DFT results

| Crystal | Space group | System | Theory | Remark | Calculated VBM–CBM gap [eV] | observed |
|---|---|---|---|---|---|---|
| GeSi2O6 | C2, monoclinic | +2% biaxial strain in the (001) plane | HSEsol | - | 6.3 | - |
| ordered InP0.5Sb0.5 | P3m1, trigonal | +1.5% uniaxial strain along [0001], other dimensions held | B3LYP | doubtful: the k-mesh, or the interpolation on it, may be too coarse | 0.5 | - |
| bismuth ferrite (BiFeO3) | P4mm, tetragonal | on the lattice of BiRuO3 | PW91 | - | 0.0 | - |
| wurtzite zinc selenide | - | - | PBEsol | - | 1.2 | band gap 2.8 eV (wurtzite, 300 K, direct) |